{"formula": "cubic Ag3TeO4F", "sg": "P-43m", "xc": "GGA-PBEsol", "electronic DOS in a window of about ±0.2 eV centered on the Fermi energy [states/eV per atom]": 0.310, "stiffness matrix element C11 [GPa]": 73.78, "stiffness matrix element C12 [GPa]": 72.46, "stiffness matrix element C44 [GPa]": -4.13}
{"formula": "orthorhombic indium gallium aluminum phosphide (In2GaAl3P6)", "sg": "C222", "xc": "GGA-PBEsol", "softest optical mode frequency at q = 0 (negative if unstable) [1/cm]": 72.27, "mean clamped-ion dielectric constant": 9.543, "directionally averaged lattice thermal conductivity κL at 300 K [W m-1 K-1]": 27.44, "directionally averaged lattice thermal conductivity at 300 K without isotope scattering [W m-1 K-1]": 27.60, "zero-frequency electronic refractive index (directional average)": 3.089}
{"formula": "triclinic N4I3BrCl4", "sg": "P-1", "xc": "rVV10", "ΔEf [eV atom⁻¹]": -0.3}
{"formula": "monoclinic ordered CdI1.5Cl1.5", "sg": "C2", "case": "+2% biaxial strain in the (001) plane", "xc": "GGA-PBEsol", "strain energy per atom [meV atom⁻¹]": 0.660, "average in-plane stress (tensile positive) [GPa]": 0.126}
{"formula": "trigonal calcium silver selenide (CaAg2Se2)", "sg": "P-3m1", "xc": "r²SCAN", "softest optical mode frequency at q = 0 (negative if unstable) [1/cm]": 66.51}
{"formula": "α-O", "case": "at 4.5 GPa", "xc": "r²SCAN+D3(BJ)+SOC", "maximum site-projected spin moment [μB]": 0.831, "largest orbital moment magnitude on any atom [μB]": 0.001}
{"formula": "tetragonal Cu-Au-Zn compound CuAu2Zn", "sg": "P4/mmm", "xc": "AM05", "electronic DOS in a window of about ±0.2 eV centered on the Fermi energy [states/eV per atom]": 0.304}
{"formula": "tetragonal zinc thallium tin arsenide (ZnTl2SnAs4)", "sg": "I-42m", "case": "on the lattice of ZnTl2SnP4", "xc": "GGA-PBEsol", "remark": "without LO-TO splitting", "highest Γ-point phonon frequency [1/cm]": 267}
{"formula": "tetragonal indium gallium aluminum phosphide (In4GaAl3P8)", "sg": "P-4m2", "xc": "GGA-PBEsol", "aggregate shear-wave velocity VS [km s⁻¹]": 3.138, "Debye temperature (elastic) [K]": 367.6}
{"formula": "rhombohedral ordered Sr0.5Ca0.5Br", "sg": "R-3m", "xc": "HSE", "softest optical mode frequency at q = 0 (negative if unstable) [1/cm]": 24.27}
{"formula": "trigonal hafnium vanadium iodide (HfVI6)", "sg": "P-31m", "xc": "rVV10", "remark": "not the ground state", "average volume per atom [Å³ per atom]": 37}
{"formula": "tetragonal Pt-Au-Ag compound PtAuAg2", "sg": "P4mm", "xc": "GGA-PBEsol", "remark": "without LO-TO splitting", "highest Γ-point phonon frequency [1/cm]": 182}
{"formula": "orthorhombic SnGeSi4", "sg": "Imm2", "xc": "mTASK", "mh* (harmonic average over directions) [m_0]": 0.181}
{"formula": "Hf2Ti2O", "sg": "P-3m1", "case": "on the lattice of Hf2Zr2O", "xc": "r²SCAN-L", "electronic DOS in a window of about ±0.2 eV centered on the Fermi energy [states/eV per atom]": 0.924}
{"formula": "trigonal ordered TiS1.5Te0.5", "sg": "P3m1", "xc": "AM05+SOC", "electronic DOS in a window of about ±0.2 eV centered on the Fermi energy [states/eV per atom]": 0.382}
{"formula": "TiAs2", "sg": "P6422", "xc": "GGA-PBEsol", "softest optical mode frequency at q = 0 (negative if unstable) [1/cm]": 94.99}
{"formula": "orthorhombic Sr-Co-In compound SrCoIn2", "sg": "Cmcm", "xc": "r²SCAN+rVV10", "electronic DOS in a window of about ±0.4 eV centered on the Fermi energy [states/eV per atom]": 0.857}
{"formula": "rhombohedral SrZnAsI", "sg": "R-3m", "xc": "HISS", "calculated band gap [eV]": 1.5}
{"formula": "CaMgTe2", "sg": "Cmcm", "xc": "r²SCAN", "mh* (harmonic average over directions) [m_0]": 0.356}
{"formula": "tetragonal Mn-Ir-Al compound MnIr2Al3", "sg": "P4/mmm", "xc": "HSE", "remark": "doubtful: it relaxed to a cell whose proportions differ from the given one's by over 8%", "ΔEf [eV atom⁻¹]": -0.8}
{"formula": "trigonal Sn3SSe3Te2", "sg": "P3m1", "xc": "HSE12s+SOC", "calculated band gap [eV]": 0.0}
{"formula": "tetragonal InHCl", "sg": "I4/mmm", "case": "at 6 GPa", "xc": "HISS", "softest optical mode frequency at q = 0 (negative if unstable) [1/cm]": 37.21}
{"formula": "cubic Zr-Ti-Mo-Pd compound ZrTiMoPd", "sg": "F-43m", "case": "on the lattice of ZrTiMoCu", "xc": "GGA-PBEsol", "electronic DOS in a window of about ±0.2 eV centered on the Fermi energy [states/eV per atom]": 0.491, "⟨vF⟩ [10⁵ m/s]": 3.859, "direction-averaged ωp [eV]": 3.828, "ρ × λ (directional average) [10⁻¹⁶ Ω m²]": 15.16}
{"formula": "trigonal ordered Mg0.5Zn0.5S", "sg": "P3m1", "xc": "MS1", "average volume per atom [Å³ per atom]": 21}